Calculated properties

| Crystal | Symmetry | System | Functional | Remark | Result |
|---|---|---|---|---|---|
| Hg2GeO4 | No. 70 | (100) facet, 2 O termination above Hg2Ge | r²SCAN | - | theoretical gap at face 1.58 eV |
| SrCa2O3 | No. 164 | interstitial Sr | r2SCAN with HSE06 band edges | - | transition level above valence band (+2/+1) 4.87 eV; transition level below conduction band (+2/+1) 0.13 eV; transition level above valence band (+1/0) 4.97 eV; transition level below conduction band (+1/0) 0.03 eV |
| YCu4In | No. 216 | (111) facet, 3 Cu termination above In | r²SCAN | - | work function 4.2 eV |
| RhH | Fm-3m | (111) surface, ending in half a plane of H over Rh | r²SCAN | - | tensile surface stress averaged over directions 2.4 N/m |
| rock-salt CaSe | - | interstitial Ca | HSE | further charges may be stable | transition level above valence band (+2/+1) 2.79 eV; transition level below conduction band (+2/+1) 0.18 eV; transition level above valence band (+1/0) 2.92 eV; transition level below conduction band (+1/0) 0.05 eV |
| SrCu2O4 | No. 88 | F incorporated on the O sublattice, assuming phase equilibrium with the bulk decomposition products | r2SCAN with HSE06 band edges | - | formation energy with Fermi level in mid gap 0.78 eV |
| SrZnCr(PO4)2 | No. 2 | (01-1) facet, 2 O termination above O and Cr | r2SCAN+U | - | outer atoms move out from slab middle (O) 0.04 Å |
| hexagonal La2O3 | - | Sr-vacancy pair (Sr_La–v_La) | HSE | the host may rearrange around Sr_La–v_La(0) | net spin moment (charge 0) 0 μB |